monoclinic CrIn₃Tl₃Br₈ [C2/m] was studied in r2SCAN+U+rVV10 shifted to the HSE06 gap, where its calculated optical absorption onset relative to Eg equals 0.23 eV, its direct absorption onset at α = 10 μm⁻¹ equals 3.56 eV, its direct optical absorption coefficient α at λ = 589 nm equals 0.00 per μm and its ideal PCE at 0.5 μm absorber thickness (direct transitions only) equals 7.9 %.

Within r2SCAN+rVV10, LiTlSnS2 [C2/m] is found to have an enthalpy of formation of -0.73 eV per atom.